DFT results

Q: What does r²SCAN give for the Ta-Rh compound TaRh₂ (P2₁/m, monoclinic)?
A: The D(E) averaged from about 0.4 eV below to about 0.4 eV above EF is 0.622 states/eV per atom.